{"formula": "rhombohedral YLiAu4", "sg": "R3m", "case": "on the lattice of YPdAu4", "xc": "HSEsol", "N(E) within ~0.2 eV of EF [states/eV per atom]": 0.370}
{"formula": "tetragonal HfPtAg2", "sg": "I4/mmm", "xc": "LAK", "N(E) within ~0.2 eV of EF [states/eV per atom]": 0.427, "⟨vF⟩ [10⁵ m/s]": 4.629}
{"formula": "Ca2PtN2", "sg": "I4/mmm", "xc": "PBEsol", "N(E) within ~0.2 eV of EF [states/eV per atom]": 0.756, "Hill-averaged shear modulus GH [GPa]": 52.38, "Young's modulus E in the Hill approximation [GPa]": 132.7, "C11 [GPa]": 131.9, "C12 [GPa]": 64.31, "C13 [GPa]": 54.77}
{"formula": "tetragonal Au5Ni", "sg": "P4/mmm", "case": "on the lattice of Pt5Ni", "xc": "HISS", "N(E) within ~0.2 eV of EF [states/eV per atom]": 0.264}
{"formula": "orthorhombic Au3Zn", "sg": "Cmmm", "xc": "WC", "N(E) within ~0.2 eV of EF [states/eV per atom]": 0.298, "⟨vF⟩ [10⁵ m/s]": 9.151}
{"formula": "rhombohedral CaYSeS", "sg": "R3m", "case": "+2.4% shear strain between [0001] and [1-100]", "xc": "r2SCAN+rVV10", "N(E) within ~0.2 eV of EF [states/eV per atom]": 0.343, "⟨vF⟩ [10⁵ m/s]": 6.364, "elastic strain energy [meV atom⁻¹]": 2.730, "τ [GPa]": 1.594}
{"formula": "orthorhombic PdGa", "sg": "Pnma", "xc": "HSE06", "N(E) within ~0.2 eV of EF [states/eV per atom]": 0.265}
{"formula": "hexagonal Ti6AgSn", "sg": "P-6m2", "xc": "HSE06", "remark": "doubtful: the average over energy may be far from the value at the Fermi level itself, and can even change the other way", "N(E) within ~0.2 eV of EF [states/eV per atom]": 0.698}
{"formula": "hexagonal Ni2InSn", "sg": "P63/mmc", "xc": "HSE06", "N(E) within ~0.2 eV of EF [states/eV per atom]": 0.252}
{"formula": "cubic IrZn6", "sg": "Fm-3m", "xc": "PBEsol", "N(E) within ~0.2 eV of EF [states/eV per atom]": 0.308}
{"formula": "tetragonal RuCuAl", "sg": "P4/nmm", "case": "on the lattice of FeCuAl", "xc": "LDA (VWN)", "N(E) within ~0.2 eV of EF [states/eV per atom]": 0.765}
{"formula": "tetragonal W2Al", "sg": "I4/mcm", "xc": "HSE06", "N(E) within ~0.2 eV of EF [states/eV per atom]": 0.355, "Hill-averaged shear modulus GH [GPa]": 125.5, "Young's modulus E in the Hill approximation [GPa]": 323.9, "C11 [GPa]": 398.3, "C12 [GPa]": 224.8, "C13 [GPa]": 160.9}
{"formula": "Mg2ZrPd", "sg": "P4/mmm", "xc": "LDA", "N(E) within ~0.2 eV of EF [states/eV per atom]": 0.769}
{"formula": "Ru2Ir", "sg": "P63/mmc", "xc": "vdW-DF-cx", "N(E) within ~0.2 eV of EF [states/eV per atom]": 0.813}
{"formula": "rhombohedral LaAuCuGa", "sg": "R3m", "xc": "vdW-DF-cx", "N(E) within ~0.2 eV of EF [states/eV per atom]": 0.636, "⟨vF⟩ [10⁵ m/s]": 4.081}
{"formula": "rhombohedral MgCd2Sn2Se5", "sg": "R3m", "xc": "optB86b-vdW", "N(E) within ~0.2 eV of EF [states/eV per atom]": 0.047}
{"formula": "tetragonal PdFeOTe", "sg": "P4/nmm", "case": "-1.5% uniaxial strain along [110]", "xc": "HSE06", "remark": "doubtful: it relaxed to a cell whose proportions differ from the given one's by over 8%", "N(E) within ~0.2 eV of EF [states/eV per atom]": 0.278, "spin polarization near EF [%]": -2.35, "maximum atom-resolved spin moment [Bohr magnetons]": 3.786, "elastic strain energy [meV atom⁻¹]": 2.874, "axial stress under uniaxial loading (tensile positive) [GPa]": -3.636}
{"formula": "monoclinic Pd4AuIn", "sg": "C2/m", "case": "at 9 GPa", "xc": "TM", "N(E) within ~0.2 eV of EF [states/eV per atom]": 0.445}
{"formula": "orthorhombic Lu2Mn3NiSn4", "sg": "C222", "xc": "v2-sregTM", "N(E) within ~0.2 eV of EF [states/eV per atom]": 0.733, "spin polarization near EF [%]": -21.17, "maximum atom-resolved spin moment [Bohr magnetons]": 3.166}
{"formula": "tetragonal Ti2PdRhZn2In2", "sg": "P-4m2", "xc": "PBEsol", "N(E) within ~0.2 eV of EF [states/eV per atom]": 0.323}
{"formula": "CaAuSi3", "sg": "I4mm", "xc": "rev-vdW-DF2", "N(E) within ~0.2 eV of EF [states/eV per atom]": 0.269}
{"formula": "CaAg2Ga4", "sg": "I4/mmm", "xc": "BEEF-vdW", "N(E) within ~0.2 eV of EF [states/eV per atom]": 0.452}
{"formula": "orthorhombic Ti3VCN3", "sg": "Pmm2", "xc": "LAK", "N(E) within ~0.2 eV of EF [states/eV per atom]": 0.424}
{"formula": "cubic MgLaCu2", "sg": "Fm-3m", "case": "+1.2% biaxial strain in the (111) plane", "xc": "r2SCAN-L", "N(E) within ~0.2 eV of EF [states/eV per atom]": 0.781, "⟨vF⟩ [10⁵ m/s]": 3.990, "⟨σ∥⟩ (tension positive) [GPa]": 0.188}
{"formula": "monoclinic Ta2Nb4CN2", "sg": "C2", "xc": "r²SCAN", "N(E) within ~0.2 eV of EF [states/eV per atom]": 0.304}
{"formula": "tetragonal Cu4Sn", "sg": "I4/m", "case": "+1.6% biaxial strain in the (001) plane", "xc": "LDA", "N(E) within ~0.2 eV of EF [states/eV per atom]": 0.269}
{"formula": "tetragonal ScTiCu4GaAl", "sg": "P4/mmm", "xc": "AM05", "N(E) within ~0.2 eV of EF [states/eV per atom]": 0.286}
{"formula": "Sc2CuGa3", "sg": "P3m1", "xc": "HISS", "N(E) within ~0.2 eV of EF [states/eV per atom]": 0.154}
{"formula": "tetragonal Cd2YSi2", "sg": "I4/mmm", "xc": "TPSS", "N(E) within ~0.2 eV of EF [states/eV per atom]": 0.279}
{"formula": "monoclinic PtSeTe", "sg": "C2/m", "case": "+2.25% shear strain between [010] and [001]", "xc": "HSE06+D3(BJ)", "N(E) within ~0.2 eV of EF [states/eV per atom]": 0.269, "elastic strain energy [meV atom⁻¹]": 2.392, "τ [GPa]": 1.588}
{"formula": "trigonal Mo3S3Se2Te", "sg": "P3m1", "xc": "GFN1-xTB (tight binding)", "remark": "doubtful: it relaxed to a cell whose proportions differ from the given one's by over 8%", "N(E) within ~0.2 eV of EF [states/eV per atom]": 0.578, "Hill-averaged shear modulus GH [GPa]": 25.12, "Young's modulus E in the Hill approximation [GPa]": 63.84, "C11 [GPa]": 90.28, "C12 [GPa]": 9.30, "C13 [GPa]": 31.66}
{"formula": "Ta3Ag", "sg": "Pm-3n", "xc": "r²SCAN", "N(E) within ~0.2 eV of EF [states/eV per atom]": 1.447, "Hill-averaged shear modulus GH [GPa]": 56.86, "Young's modulus E in the Hill approximation [GPa]": 155.5, "C11 [GPa]": 357.4, "C12 [GPa]": 114.5, "C44 [GPa]": 32.32}